Simulation summary

amorphous In-Ga-Zn-O (In:Ga:Zn = 2:1:1), O atom (bonded to 2 In, 1 Ga and 1 Zn; 2.71 Å from the defect) at an O vacancy holding one H (charge -1; as H on metal; the missing O was bonded to 1 In and 2 Ga; nearest metals Ga at 1.9 Å, Ga at 2.0 Å, In at 2.3 Å, In at 3.0 Å and Zn at 3.5 Å)
functional: DFT-r2SCAN
remark: such values missed their lab check; a learned potential made the glass; it may ionize in a larger cell; metals trap two of the electrons, and in HSE06 such forms are almost never as stable as charge +1
nuclear quadrupole coupling constant C_Q of ¹⁷O: -2.11 MHz
asymmetry parameter of the nuclear quadrupole interaction: 0.79